Formula, Space group, System, Functional, Result
In3Se4, R-3m, (0001) slab, r²SCAN+rVV10, WF 4.14 eV
Bi8ScIn3Nb4O28, P2/m, -, HSE06, calculated band gap 3.01 eV